Calculated properties

Calculations on La3PSe2 (No. 164) with r2SCAN+rVV10 yield a colour CIELAB (L*) of 46, a colour CIELAB (a*) of -7, a colour CIELAB (b*) of -15 and a colour CIELAB (C*) of 16.
Calculations on YbPdIn (No. 189) with r2SCAN yield a states at the Fermi level of 0.94 per eV per atom.
Calculations on BaSnBi2 (No. 63) with HSE06 yield a calculated band gap of 0.00 eV.
With r2SCAN, we obtain for Lu2Rh2O7 pyrochlore an electrons per atom (filled shells, O 2p) of 4.9 and a band centre from the Fermi level (filled shells, O 2p) of -3.72 eV.
Calculations on Co3Fe4(PO4)6 (No. 2) with r2SCAN+U yield an elastic constant (C45) of 1.4 GPa, an elastic constant (C46) of 1.4 GPa and an elastic constant (C56) of 1.7 GPa.
With r2SCAN+rVV10, we obtain for TiSeO3F2 (No. 14) an electrons per atom (filled shells, F 2p) of 5.5 and a band centre from the valence band top (filled shells, F 2p) of -3.18 eV.
With r2SCAN+rVV10, we obtain for RbVSe2 (No. 70) an electron mass (along b) of 3.5 m_e, an electron mass (along a) of 8.7 m_e and an electron mass (along c) of 41 m_e.
Calculations on BaCu4Al8 (No. 139) with r2SCAN yield an electrons per atom (filled shells, Ba 5p) of 5.9, a band centre from the Fermi level (filled shells, Ba 5p) of -13.19 eV, an electrons per atom (filled shells, Cu 3d) of 9.7, a band centre from the Fermi level (filled shells, Cu 3d) of -3.95 eV, an electrons per atom (filled shells, Al 3p) of 2.4 and a band centre from the Fermi level (filled shells, Al 3p) of -3.98 eV.